Computed values

* MgSnGe2Sb4 (Cm): r2SCAN+rVV10 density of states within about 0.2 eV of the Fermi level 0.375 states/eV per atom
* ordered Si0.5Sn0.5 (Cm): PBEsol density of states within about 0.2 eV of the Fermi level 0.061 states/eV per atom
* Cu3In3Sn2 (P4mm): LDA density of states within about 0.2 eV of the Fermi level 0.410 states/eV per atom
* CdAsTe3 (C2/m), -2% biaxial strain in the (001) plane: rev-vdW-DF2 (remark: doubtful) density of states within about 0.2 eV of the Fermi level 0.250 states/eV per atom
* Ce2RuInO6 (P4/mmm): LDA (remark: doubtful) density of states within about 0.2 eV of the Fermi level 1.721 states/eV per atom, spin polarisation near the Fermi level 82.79 %, largest spin moment on one atom 0.935 μB
* PbSiGe2 (Pmm2), +0.8% uniaxial strain along [100]: PBEsol density of states within about 0.2 eV of the Fermi level 0.075 states/eV per atom, energy relative to the unstrained cell 0.417 meV/atom, uniaxial stress, positive in tension 0.655 GPa
* Ta2NbSi6 (C222), +2% biaxial strain in the (001) plane: PBEsol (remark: doubtful: the average over energy may be far from the value at the Fermi level itself, and can even change the other way) density of states within about 0.2 eV of the Fermi level 0.356 states/eV per atom
* SnPtSe4 (P-3m1), +1.5% uniaxial strain along [11-20]: r2SCAN+rVV10 density of states within about 0.2 eV of the Fermi level 0.127 states/eV per atom
* RbMn2AsSe (I-4m2): PBEsol (remark: not the ground state) density of states within about 0.2 eV of the Fermi level 0.593 states/eV per atom, spin polarisation near the Fermi level -22.53 %, largest spin moment on one atom 3.771 μB
* C15 RbBi2: PBE+SOC (remark: doubtful) density of states within about 0.2 eV of the Fermi level 0.512 states/eV per atom
* Hf4SSeTe6, sheet, on the lattice of Mo4SSeTe6: PBE density of states within about 0.2 eV of the Fermi level 0.397 states/eV per atom
* CoNiCu (Cm), -2% uniaxial strain along [010]: PBEsol density of states within about 0.2 eV of the Fermi level 1.087 states/eV per atom, spin polarisation near the Fermi level -68.98 %, largest spin moment on one atom 1.628 μB, energy relative to the unstrained cell 3.403 meV/atom, uniaxial stress, positive in tension -5.362 GPa
* Hf2TiMoN4 (P4mm), at 6 GPa: PBE density of states within about 0.2 eV of the Fermi level 0.477 states/eV per atom
* MnMoCN (P-6m2), +1.12% shear strain between [0001] and [1-100]: PBE density of states within about 0.2 eV of the Fermi level 0.649 states/eV per atom, spin polarisation near the Fermi level -9.90 %, largest spin moment on one atom 2.390 μB
* AlBAs2 (C2/m): LDA density of states within about 0.2 eV of the Fermi level 0.256 states/eV per atom
* BaPbZrNbO6 (P4mm): r2SCAN density of states within about 0.2 eV of the Fermi level 0.282 states/eV per atom
* Nb4Ge3C (P-43m): revTPSS density of states within about 0.2 eV of the Fermi level 0.717 states/eV per atom
* TiNbN2 (P4/mmm), -2.4% biaxial strain in the (001) plane, other dimensions held: r2SCAN+rVV10 density of states within about 0.2 eV of the Fermi level 0.417 states/eV per atom, mean Fermi velocity 8.315 10⁵ m/s
* NaTi2CAs (P4mm), -1.2% uniaxial strain along [100]: PBEsol (remark: doubtful) density of states within about 0.2 eV of the Fermi level 0.448 states/eV per atom
* Li2AgNbO4 (P-6m2): PBE density of states within about 0.2 eV of the Fermi level 0.189 states/eV per atom
* MoCu (R-3m): PBE density of states within about 0.2 eV of the Fermi level 0.719 states/eV per atom, mean Fermi velocity 5.834 10⁵ m/s
* InNaO (P4/mmm): MS2 density of states within about 0.2 eV of the Fermi level 0.222 states/eV per atom
* rock-salt niobium nitride: AM05 density of states within about 0.2 eV of the Fermi level 0.435 states/eV per atom, mean Fermi velocity 9.010 10⁵ m/s
* Pd4Se (P-42_1c), +1.5% uniaxial strain along [001], other dimensions held: PBEsol density of states within about 0.2 eV of the Fermi level 0.468 states/eV per atom, energy relative to the unstrained cell 1.738 meV/atom, uniaxial stress, positive in tension 2.831 GPa